Computed values

Pd<sub>4</sub>Cu<sub>3</sub>Si(114) [I4/mmm]
functional: PET-MAD, on structures that it relaxed and DFT didn't
remark: on (114), C next to Pd, H to Cu and Pd
dissociative adsorption energy of CH<sub>4</sub> with fragments on neighboring sites, relaxed and evaluated with a machine-learned potential: 0.38 eV